Computed values

Calculations on the etch step (*CH2)(*O)2SiF + H2O(g) → (*CH2)(*O)SiF(OH) + *OH (H2O breaking the Si-O back bond; CH2 in place of one of the site's O neighbours) on SiO$_{2}$(101) surface in the α-cristobalite phase with a silanol number of 4.9 OH/nm² (single silanols) (1.63 nm² cell) with r²SCAN+rVV10 yield a zero-point energy term ΔZPE in the reaction barrier from the adsorbed state of -0.04 eV, a ΔE$_{ZPE}$ of the transition state vs. separated reactants of 0.06 eV, a ZPE(adsorbed reactant state) − ZPE(separated reactants) of 0.09 eV and a ZPE correction to the reaction energy (separated reactants → product) of 0.11 eV.
With r²SCAN+rVV10//rev-vdW-DF2, we obtain for the surface reaction CH$_{2}$CHCCH_ads → CHCHCCH_ads + H_ads on CoSi$_{2}$(110), Co/Si termination (remark: not checked against measurements) a reaction energy with each species adsorbed separately of -0.31 eV.
Calculations on an O atom (bonded to 3 In and 1 Zn at 2.04 to 2.31 Å) in low-density a-InGaZnO$_{4}$ (ρ = 4.75 g/cm³) (defect-free, quenched sample 7) with LAK on r²SCAN geometries (remark: such values missed their lab check; a learned potential made the glass) yield an electric quadrupole coupling constant C_Q of the O-17 nucleus of 4.13 MHz.
Calculations on AbA-BcB-AbA-BcB-stacked 4-layer MoS$_{2}$ (sites lettered from the bottom, anions in capitals) with r²SCAN+rVV10 (remark: not checked against measurements) yield an absolute Γ-point VBM position (referenced to the vacuum above) of -5.564 eV, a contribution of layer 1 from the bottom to the valence band maximum of 10 %, a contribution of layer 2 from the bottom to the valence band maximum of 43 %, a contribution of layer 3 from the bottom to the valence band maximum of 37 %, a contribution of layer 4 from the bottom to the valence band maximum of 10 % and a conduction band edge at K with respect to the vacuum level above the slab of -4.442 eV.
With r²SCAN+rVV10, we obtain for AsH3 adsorbed on H/Si(110) (1 H on each first-layer Si) (1.25 nm² cell) (remark: not checked against measurements) an E$_{ads}$ of the molecule (negative = bound) of -0.15 eV.
Calculations on a nitrogen-for-oxygen substitution in m-ZrO$_{2}$ (in its lowest form at each charge) with HSE06 (remark: not checked against measurements) yield a lowest principal value of the elastic dipole tensor for q = -1, E$_{F}$ = E$_{VBM}$ (positive = expansive) of -0.1 eV, a middle eigenvalue of the elastic dipole tensor, charge state -1, E$_{F}$ at the valence band maximum (positive for lattice expansion) of 1.6 eV and a largest principal elastic dipole component, q = -1, Fermi level referenced to and set at the VBM (positive sign for lattice dilation) of 5.5 eV.
With r²SCAN, we obtain for a tungsten interstitial defect in wurtzite GaN in P6$_{3}$mc (net spin 1 μB at charge +1 and 0 μB at charge 0) (remark: the same atoms are lower as another defect) a ΔQ (+1/0) of 2.47 amu^½ Å and a max. atomic displacement, +1/0 of 0.11 Å.
With transition-state theory on RPBE//r²SCAN+rVV10, we obtain for the reaction Si2H6(g) + H* → SiH3* + SiH4(g) (exchange with a surface group; the molecule's Si atom gives one of its own H atoms to the leaving group, and takes the surface's) at a surface Si atom on H-covered Si(001)-2×1, with one P atom just under the site (2.36 nm² cell) (remark: not checked against measurements) a base-10 logarithm of the per-site rate (s⁻¹, per free site) of barrier crossing from the gas at 1 Torr and 400 °C of -12.7, a base-10 logarithm of the per-site rate (s⁻¹, per free site) of barrier crossing from the gas at 1 Torr and 600 °C of -9.1, a base-10 logarithm of the per-site rate (s⁻¹, per free site) of barrier crossing from the gas at 1 Torr and 800 °C of -6.9 and a base-10 logarithm of the per-site rate (s⁻¹, per free site) of barrier crossing from the gas at 1 Torr and 1000 °C of -5.3.
Calculations on polar orthorhombic (Pca21) HfO2 with In on 6.25% of the cation sites and Nb on 6.25% of the cation sites (stress-free, one quasi-random Hf28In2Nb2O64 cell) with PBEsol yield an ε$_{r}$^S (static, mean) of 23.3, a static dielectric constant along the long a axis at fixed strain of 20.7, a clamped static relative permittivity along b of 25.7 and an ε$_{c}$ at fixed strain (static, polar axis) of 23.3.
With ωB97M-V//r²SCAN+rVV10, we obtain for the reaction N-Hf(NEtMe)3* + N2H4 → N-Hf(NEtMe)2(NHNH2)* + HNEtMe (co-reactant's ligand exchange; following N-H* + Hf(NEtMe)4 → N-Hf(NEtMe)3* + HNEtMe; the grafted Hf is bonded to one NH and one NH2 of the surface) on beta-Si$_{3}$N$_{4}$ (0001) surface, 6.0 NH$_{2}$/nm² + 6.0 NH/nm² (1.50 nm² cell) (remark: r2SCAN+rVV10 missed its lab check on barriers; a higher saddle may lie on the way) an activation barrier from the adsorbed state of 1.18 eV, a transition state energy with respect to the isolated reactants of 0.42 eV and a reverse reaction barrier relative to the adsorbed product state of 0.73 eV.
Calculations on the reaction HCl(g) → Cl(surface) + 1/2 H2(g) on rearranged form of bare C54-TiSi2(001), after adsorbing 3.8 Cl per nm² (1.57 nm² cell) with RPBE//r²SCAN+rVV10 (remark: not checked against measurements; a rebuilt layer, which a real surface needn't reach) yield a ΔE$_{r}$ averaged over coverage from 0 to this value of -1.42 eV.
Calculations on an In atom (bonded to 5 O at 2.09 to 2.22 Å) in amorphous In-Ga-Zn oxide (In:Ga:Zn = 5:1:6) (defect-free, quenched sample 2) with LAK on r²SCAN geometries (remark: such values missed their lab check, which had only other elements; a learned potential made the glass; the sign means little, as η is near 1) yield a ¹¹⁵In quadrupolar coupling constant C_Q of -145 MHz.